Calculated properties

## Na2CaNI (P4/mmm), +3% uniaxial strain along [100]
PBE+D2 results
energy relative to the unstrained cell: 3.350 meV/atom
uniaxial stress, positive in tension: 1.679 GPa

## B20 CoSi (P2_13), ε_biax = -1.5% in the (001) plane
DFT-PBE results
energy relative to the unstrained cell: 6.463 meV/atom
mean in-plane stress, positive in tension: -6.404 GPa

## ZrHf2S6 (C2/m), ε_biax = -4.5% in the (001) plane
r2SCAN+D3(BJ)-ATM results
energy relative to the unstrained cell: 30.97 meV/atom
mean in-plane stress, positive in tension: -4.980 GPa

## In2Al2PBi3 (Pmm2), sheared by +1.5% between the [001] and [100] axes
PET-MAD-S 1.6 (machine-learned potential) results
energy relative to the unstrained cell: 0.577 meV/atom
shear stress: 0.412 GPa

## GaIn4As2Sb3 (Cm), ε_biax = +0.75% in the (100) plane
DFT-PBEsol results
energy relative to the unstrained cell: 0.952 meV/atom
mean in-plane stress, positive in tension: 0.674 GPa

## NbP (P-6m2), ε_biax = -0.75% in the (0001) plane
PET-MAD-S 1.6 (machine-learned potential) results
energy relative to the unstrained cell: 1.548 meV/atom
mean in-plane stress, positive in tension: -2.095 GPa

## HgZnS2 (P3m1), +0.8% biaxial strain in the (0001) plane
DFT (LDA) results
energy relative to the unstrained cell: 0.825 meV/atom
mean in-plane stress, positive in tension: 0.866 GPa

## NaLiCu2Se2 (Immm), +2% biaxial strain in the (001) plane, other dimensions held
PET-OMat-S+D3(BJ) (machine-learned potential) results
energy relative to the unstrained cell: 2.698 meV/atom
mean in-plane stress, positive in tension: 0.890 GPa

## MoWSe2Te2 (P-6m2), +2% strain along [11-20], no Poisson relaxation
rev-vdW-DF2 results
energy relative to the unstrained cell: 4.133 meV/atom
uniaxial stress, positive in tension: 2.899 GPa

## In2AsP (P-4m2), +2.4% biaxial strain in (001), no Poisson relaxation
PET-OMAD-S (machine-learned potential) results
energy relative to the unstrained cell: 11.81 meV/atom
mean in-plane stress, positive in tension: 2.795 GPa

## orthorhombic tridymite (SiO2) (C222_1), +1.5% uniaxial strain parallel to [100]
DFT-PBE results
energy relative to the unstrained cell: 0.449 meV/atom
uniaxial stress, positive in tension: 0.900 GPa

## NbTa (Cmmm), sheared by +0.75% between the [010] and [001] axes
SevenNet-l3i5 (machine-learned potential) results
energy relative to the unstrained cell: 0.114 meV/atom
shear stress: 0.258 GPa